| crystal | symmetry | case | measured | functional | remark | result |
|---|---|---|---|---|---|---|
| cubic Cu4IrTi | #216 | +2.4% biaxial strain parallel to (001) | - | DFT (r2SCAN) | - | volumetric mass density 10.70 g/cc; mean nearest-neighbor separation 2.489 Å; shortest Cu nearest-neighbour distance 2.365 Å; maximum first-shell bond length around copper 2.422 Å; strain perpendicular to the (001) plane -2.023 % |
| cubic Ba2MgO6Se | #225 | +2.4% biaxial strain parallel to (001) | - | DFT (r2SCAN) | - | volumetric mass density 6.076 g/cc; mean nearest-neighbor separation 2.059 Å; shortest Mg nearest-neighbour distance 2.065 Å; maximum first-shell bond length around magnesium 2.232 Å; strain perpendicular to the (001) plane -2.142 % |
| orthorhombic CoRh2Se2Te2 | #74 | - | - | DFT (r2SCAN) | - | volumetric mass density 7.865 g/cc; mean nearest-neighbor separation 2.382 Å; cell parameter a 7.349 Å; b lattice parameter 7.442 Å; c 10.47 Å; average Te-site bond length (4 nearest neighbors) 2.572 Å |
| trigonal Be3Mg3Se5Te | #156 | - | - | DFT (PBEsol) | - | volumetric mass density 3.864 g/cc; mean nearest-neighbor separation 2.341 Å; cell parameter a 3.949 Å; c 19.81 Å; average Be-site bond length (4 nearest neighbors) 2.346 Å |
| trigonal Pt3S3Se5Ti | #156 | - | - | rVV10 | - | volumetric mass density 7.332 g/cc; mean nearest-neighbor separation 2.516 Å; cell parameter a 3.690 Å; c 21.59 Å; average Ti-site bond length (6 nearest neighbors) 2.608 Å |
| orthorhombic B4MoRe2 | #71 | - | - | DFT (r2SCAN) | - | volumetric mass density 12.74 g/cc; mean nearest-neighbor separation 2.018 Å; cell parameter a 2.953 Å; b lattice parameter 3.431 Å; c 13.16 Å; average Re-site bond length (7 nearest neighbors) 2.294 Å |
| tetragonal ordered Ba0.5Sr0.5Cl2 | #123 | - | - | hybrid DFT (HSE06) | - | volumetric mass density 3.290 g/cc; mean nearest-neighbor separation 3.082 Å; cell parameter a 5.068 Å; c 7.207 Å; average Sr-site bond length (8 nearest neighbors) 3.069 Å |
| hexagonal SiZr2 | #189 | - | SiZr2 (C16, I4/mcm): density 6 g/cm³ | DFT (r2SCAN) | - | volumetric mass density 5.876 g/cc; mean nearest-neighbor separation 2.786 Å; cell parameter a 7.379 Å; c 3.785 Å; minimum distance from Zr to any other atom 2.674 Å |
| Ir2Co3 | I4/mmm | - | - | DFT (PBEsol) | - | volumetric mass density 15.55 g/cc; mean nearest-neighbor separation 2.491 Å; cell parameter a 2.636 Å; c 17.25 Å; average Ir-site bond length (12 nearest neighbors) 2.633 Å |
| tetragonal ClHoO4Sb2 | #123 | - | - | DFT (PBEsol) | - | volumetric mass density 6.934 g/cc; mean nearest-neighbor separation 2.313 Å; cell parameter a 3.755 Å; c 8.626 Å; average Sb-site bond length (4 nearest neighbors) 2.154 Å |
| orthorhombic Cs3CuGe4 | #59 | - | - | DFT (r2SCAN) | - | volumetric mass density 4.391 g/cc; mean nearest-neighbor separation 2.921 Å; cell parameter a 7.260 Å; b lattice parameter 13.23 Å; c 5.926 Å; average Cu-site bond length (4 nearest neighbors) 2.480 Å |
| orthorhombic AgAl6Ni3Pt2 | #38 | - | - | DFT (r2SCAN) | - | volumetric mass density 8.681 g/cc; mean nearest-neighbor separation 2.537 Å; cell parameter a 2.925 Å; b lattice parameter 6.130 Å; c 17.84 Å; average Ag-site bond length (14 nearest neighbors) 2.811 Å |
| LaMn2GeSi | I4mm | spins alternating (110) planes | - | DFT (PBEsol) | - | volumetric mass density 6.832 g/cc; mean nearest-neighbor separation 2.523 Å |
| monoclinic Cd4MgS3Se2 | #12 | - | - | DFT (r2SCAN) | - | volumetric mass density 5.782 g/cc; mean nearest-neighbor separation 2.711 Å; cell parameter a 12.91 Å; b lattice parameter 3.888 Å; c 9.544 Å; lattice angle β of the conventional cell 119.2 degrees |
| triclinic Mg2Rh4Si3SnY2 | #2 | P-1 site ordering, fraction of unlike pairs = 42% | - | DFT (r2SCAN) | - | volumetric mass density 6.628 g/cc; mean nearest-neighbor separation 2.565 Å; cell parameter a 7.938 Å; b lattice parameter 7.985 Å; c 8.490 Å |
| rhombohedral AlFeO3 | #161 | - | - | DFT (PBEsol) | not the ground state | volumetric mass density 4.678 g/cc; mean nearest-neighbor separation 1.893 Å; cell parameter a 4.937 Å; c 13.20 Å; average Al-site bond length (6 nearest neighbors) 1.918 Å |